First-principles data

r2SCAN predicts that the (1 0 0) surface of α-divanadium pentoxide (7.1-Å-thick slab) has a theoretical bandgap of 2.33 eV. In experiments on bulk V2O5 (Pmmn), the band gap is 2.4 eV. HSE06 predicts that the (10$\bar{1}$0) surface of CoAl$_{6}$Ge$_{2}$ in P$\bar{6}$2m (5.7-Å-thick slab) has a theoretical bandgap of 0.00 eV. HSE06 predicts that the (1 1 0) surface of BaAs$_{2}$Te$_{2}$Se$_{6}$ in P$\bar{1}$ (4.3-Å-thick slab) has a theoretical bandgap of 1.84 eV. PBEsol+DMFT gives a (001) surface slab of Fe$_{2}$Pt (~11 Å thick) a theoretical bandgap of 0.00 eV. HISS predicts that FrRbMnF6 in F-43m has a theoretical bandgap of 6.51 eV. HSE06 gives Zr$_{6}$AlCrO$_{2}$ in Amm2 a theoretical bandgap of 0.00 eV. HSE06+D3 gives ordered Hf$_{0.25}$Zr$_{0.75}$S$_{2}$ in R$\bar{3}$m a theoretical bandgap of 1.74 eV. HSE06 gives the (0 1 0) surface of RbCl$_{2}$F in Cm (6.9-Å-thick slab) a theoretical bandgap of 4.23 eV. LDA predicts that the (1 0 0) surface of MoPd$_{3}$ in I4/mmm (5.7-Å-thick slab) has a theoretical bandgap of 0.00 eV. rVV10 gives a sheet of PtSe4 in P21/c (1 layer) a theoretical bandgap of 0.00 eV. HSE06 gives the (1 0 0) surface of YZnNiGe$_{2}$ in I$\bar{4}$m2 (4.0-Å-thick slab) a theoretical bandgap of 0.00 eV. r²SCAN+D3(BJ)-ATM gives the (100) surface of Cs2RbNbOF5 in I4mm (13.3 Å film) a theoretical bandgap of 0.00 eV. HSE06 predicts that RbCuTe3 in C2/c has a theoretical bandgap of 0.00 eV. PBEsol gives the (0 0 1) surface of Ca$_{2}$CdO$_{3}$ in Immm (10.0-Å-thick slab) a theoretical bandgap of 1.53 eV. PBEsol gives the (1 0 0) surface of Zr$_{2}$CSi in Pmn2$_{1}$ (6.4-Å-thick slab) a theoretical bandgap of 0.00 eV. HSE06 predicts that the (0 0 1) surface of MnTiF$_{6}$ (manganese fluorotitanate) in Fm$\bar{3}$m (11.9-Å-thick slab) has a theoretical bandgap of 3.95 eV.